First-principles data

| Formula | Symmetry | System | Functional | Result |
|---|---|---|---|---|
| orthorhombic AlTaO4 | No. 65 | -1% isotropic strain within the (100) plane | DFT-PBE | softest optical mode frequency at q = 0 (negative if unstable) 119.6 1/cm; direction-averaged optical dielectric constant 4.656; orientationally averaged refractive index in the long-wavelength limit 2.158 |
| Zr2V6PbO18 | P-1 | - | PBE+U | lattice constant a 6.641 Å; unit cell dimension b 6.819 Å; unit cell dimension c 7.011 Å |